Calculated properties

vdW-DF-C09 predicts that Cd2SiGePAs3 (P1) has an excess enthalpy over a mechanical mixture of C2 Cd2Si2PAs3 and C2 Cd2Ge2PAs3 of 0.659 meV atom⁻¹.